Simulation summary

- AuNiNb6 (space group Pm-3, #200), neutral vacant gold site, 32-atom host supercell, chemical potentials taken from the elemental phases: DFT (r2SCAN) defect formation energy 3.49 eV